Computed values

RbVBr6 (C2/m)
functional: DFT (r2SCAN)
density: 3.712 g/cm³
mean distance to the nearest neighbour: 2.580 Å
lattice constant a: 10.39 Å
lattice constant b: 7.439 Å
lattice constant c: 8.763 Å
β of the conventional cell: 125.6 °

orthorhombic Rb₂Li₂CaZnSe₄ (C222)
functional: MACE-MPA-0+D3(BJ) (machine-learned potential)
formation energy: -1.3 eV per atom

rhombohedral Hf₂GaC (R3m)
functional: r2SCAN-L
remark: doubtful: it includes the strain energy of another functional's geometry
formation energy: -0.8 eV per atom

tetragonal ordered CdS₀.₅Se₀.₅ (I4₁/amd), (001) biaxial strain, ε = -0.75%
functional: DFT (LDA)
volume: 20 Å³ per atom

tetragonal TiAu₂ (I4/mmm), uniaxially strained by +2.4% along [100]
functional: DFT (PBEsol)
lowest optical phonon at the zone centre (negative if imaginary): 117.5 cm⁻¹

monoclinic TlInPbBr₂I₂ (Cm)
functional: r2SCANh
calculated band gap: 2.6 eV

cubic Fr₂AgAsCl₆ (Fm3̄m), (001) biaxial strain, ε = +2.4%
functional: DFT (PBEsol)
calculated smallest direct gap: 2.223 eV

rhombohedral In₆TeS₁₂ (R3̄)
functional: hybrid DFT (HSE06)
remark: doubtful: it relaxed to a cell whose proportions differ from the given one's by over 8%
calculated band gap: 0.6 eV

cubic WAl (Fd3̄m)
functional: DFT (r2SCAN)
elastic constant C44: 140.8 GPa
Poisson's ratio (Hill average): 0.365

tetragonal KLi₂SeCl (I4mm)
functional: DFT (r2SCAN)
calculated smallest direct gap: 3.463 eV

tetragonal In₂AlNSb₂ (I4̄m2)
functional: DFT (LDA)
remark: without LO-TO splitting
highest zone-center phonon frequency: 365 cm⁻¹

rhombohedral ordered TiPtGe₀.₅Si₀.₅ (R3m), (0001) biaxial strain, ε = -1%
functional: DFT (r2SCAN)
lattice constant a: 4.134 Å
lattice constant c: 41.26 Å
density: 9.570 g/cm³
mean distance to the nearest neighbour: 2.537 Å
shortest distance from Ge to its first shell of neighbours: 2.550 Å
longest distance from Ge to its first shell of neighbours: 2.599 Å